Simulation summary

Calculations on Zn<sub>2</sub>GeSiP<sub>4</sub> (I-4) with HSE06 + SOC yield a undoped Seebeck coefficient (c, 900 K) of 1 μV/K. Calculations on CaVP<sub>4</sub>O<sub>12</sub> (C2/c) (at T = 300 K) with r²SCAN+U yield a lattice thermal conductivity within one 100 nm grain (a) of 1.4 W/(m K), a lattice thermal conductivity within one 100 nm grain (b) of 1.9 W/(m K) and a lattice thermal conductivity within one 100 nm grain (c) of 1.6 W/(m K).